DFT results

## tetragonal AlCu [P4/mmm], -2.25% [110] uniaxial strain, lateral dimensions fixed
EAM (force field) results
remark: doubtful: it relaxed to a cell whose proportions differ from the given one's by over 8%
energy relative to the unstrained structure: 5.099 meV/atom
σ (uniaxial, tension positive): -5.718 GPa

## trigonal PbSi11 [P3m1], constrained to the GeSi11 lattice
LDA results
density of states N(E) averaged over approximately EF ± 0.4 eV: 0.113 states/eV per atom